DFT results

Task: estimate the GGA-PBE result for a sheet of 1T-PtSe2 (space group P-3m1) (1 layer).
Answer: E_vac − E_CBM 4.3 eV

Q: What does GGA-PBEsol give for CHfNNb (space group P-6m2)?
A: The average volume per atom is 13 Å³/atom.

Q: What does r2SCAN+rVV10 give for a neutral Te-on-Se antisite (site 4 of 4) in In2TeSe (space group P1) (32-atom cell) (remark: doubtful: it relaxed to a cell whose proportions differ from the given one's by over 8%)?
A: The calculated largest gap near EF is 0.740 eV and the calculated energy of the lowest unoccupied state relative to the highest occupied state is 0.740 eV.

Measurements on Al2O3 (phase not stated) find a mean surface energy of 0.905 J/m² (face).
Task: estimate the GGA-PBEsol result for the (11-20) surface of Al2O3 (space group R3m) (10.6 Å film).
Answer: surface formation energy 1.6 J m⁻²

Task: estimate the GGA-PBE result for neutral hydrogen in an interstitial position (H_{i}) in AlIn2N5Sc2 (space group R3m) (40-atom cell, from the pure elements) (remark: doubtful: it includes the strain energy of another functional's geometry).
Answer: E_form 2.3 eV

Task: estimate the GGA-PBEsol result for NbTaTe8 (space group P422).
Answer: D_calc 7.570 g/cc, mean distance to the closest neighbouring atom 2.861 angstrom, cell parameter a 6.476 angstrom, unit-cell parameter c 6.772 angstrom, mean interatomic distance between niobium and its 8 nearest neighbouring atoms 2.861 angstrom and mean interatomic distance between tantalum and its 8 nearest neighbouring atoms 2.862 angstrom

Task: estimate the PET-OMAD-S (machine-learned potential) result for the (0001) surface plane of C40 Ge2Ta (4.5 Å film) (remark: doubtful).
Answer: surface formation energy 1.7 J m⁻²

Task: estimate the GGA-PBE result for the (11-20) surface plane of AlN3ScY (space group P3m1) (9.6 Å film).
Answer: VBM depth below vacuum 3.2 eV